Relaxed structures from a DFT study of atomic P adsorbed on Al/Ru-terminated RuAl(110)

They can include metastable forms and reference structures, such as a clean host or a free molecule. Learned potentials proposed many of the starting structures, and made any amorphous part.

A slab (Al32PRu32), relaxed in rev-vdW-DF2 with the first 32 atoms held:
65
Lattice="10.3674 0 0 -3.4558 9.7744 0 0 0 20" pbc="T T F"
Ru 0.864 1.222 6
Al 3.456 1.222 6
Ru 6.048 1.222 6
Al 8.639 1.222 6
Al 0 3.665 6
Ru 2.592 3.665 6
Al 5.184 3.665 6
Ru 7.776 3.665 6
Ru -0.864 6.109 6
Al 1.728 6.109 6
Ru 4.32 6.109 6
Al 6.912 6.109 6
Al -1.728 8.553 6
Ru 0.864 8.553 6
Al 3.456 8.553 6
Ru 6.048 8.553 6
Al 0 0 8.116
Ru 2.592 0 8.116
Al 5.184 0 8.116
Ru 7.776 0 8.116
Ru -0.864 2.444 8.116
Al 1.728 2.444 8.116
Ru 4.32 2.444 8.116
Al 6.912 2.444 8.116
Al -1.728 4.887 8.116
Ru 0.864 4.887 8.116
Al 3.456 4.887 8.116
Ru 6.048 4.887 8.116
Ru -2.592 7.331 8.116
Al 0 7.331 8.116
Ru 2.592 7.331 8.116
Al 5.184 7.331 8.116
Ru 0.853 1.228 10.226
Al 3.456 1.222 10.218
Ru 6.059 1.216 10.226
Al 8.639 1.222 10.245
Al 0.017 3.69 10.172
Ru 2.597 3.664 10.204
Al 5.182 3.667 10.207
Ru 7.785 3.657 10.226
Ru -0.867 6.113 10.204
Al 1.728 6.109 10.225
Ru 4.323 6.105 10.204
Al 6.912 6.109 10.218
Al 3.439 8.528 10.172
Al -1.726 8.551 10.207
Ru 0.859 8.554 10.204
Ru 6.038 8.561 10.226
Al 5.145 0.019 12.34
Al 1.767 2.425 12.341
Ru 4.318 2.47 12.307
Al 6.885 2.463 12.315
Ru 0.838 4.85 12.305
Al 3.42 4.912 12.338
Ru 6.022 4.88 12.307
Al 8.608 4.917 12.341
Ru -2.567 7.338 12.307
Al 0.035 7.306 12.337
Al 5.214 7.301 12.34
Ru 2.618 7.367 12.305
Ru -0.863 9.749 12.307
Al -3.429 9.755 12.315
Ru -0.825 2.498 12.386
Ru 4.281 9.72 12.386
P 8.64 1.222 13.955

A slab (Al32PRu32), relaxed in rev-vdW-DF2 with the first 32 atoms held:
65
Lattice="10.3674 0 0 -3.4558 9.7744 0 0 0 20" pbc="T T F"
Ru 0.864 1.222 6
Al 3.456 1.222 6
Ru 6.048 1.222 6
Al 8.639 1.222 6
Al 0 3.665 6
Ru 2.592 3.665 6
Al 5.184 3.665 6
Ru 7.776 3.665 6
Ru -0.864 6.109 6
Al 1.728 6.109 6
Ru 4.32 6.109 6
Al 6.912 6.109 6
Al -1.728 8.553 6
Ru 0.864 8.553 6
Al 3.456 8.553 6
Ru 6.048 8.553 6
Al 0 0 8.116
Ru 2.592 0 8.116
Al 5.184 0 8.116
Ru 7.776 0 8.116
Ru -0.864 2.444 8.116
Al 1.728 2.444 8.116
Ru 4.32 2.444 8.116
Al 6.912 2.444 8.116
Al -1.728 4.887 8.116
Ru 0.864 4.887 8.116
Al 3.456 4.887 8.116
Ru 6.048 4.887 8.116
Ru -2.592 7.331 8.116
Al 0 7.331 8.116
Ru 2.592 7.331 8.116
Al 5.184 7.331 8.116
Ru 0.865 1.222 10.214
Al 3.453 1.238 10.205
Ru 6.048 1.222 10.203
Al 8.644 1.206 10.205
Ru 7.754 3.635 10.17
Al -0.001 3.679 10.249
Ru 2.577 3.676 10.212
Al 5.168 3.663 10.205
Ru -0.864 6.109 10.244
Al 1.714 6.106 10.249
Ru 4.32 6.109 10.214
Al 6.926 6.113 10.248
Al -1.727 8.538 10.248
Ru 6.062 8.542 10.212
Ru 0.885 8.584 10.17
Al 3.472 8.554 10.205
Al 8.503 4.696 12.243
Al 0.135 7.523 12.244
Al 5.202 0.025 12.336
Ru 2.593 0.091 12.297
Al 6.894 2.417 12.337
Ru 9.502 2.354 12.298
Al 1.693 2.526 12.34
Ru 4.306 2.454 12.303
Al 3.368 4.893 12.34
Ru 5.962 4.855 12.297
Al 5.27 7.325 12.34
Ru 2.676 7.363 12.298
Al -3.422 9.695 12.34
Ru 4.333 9.764 12.303
Ru 0.727 4.984 12.462
Ru -2.456 7.235 12.462
P -0.864 6.109 13.862
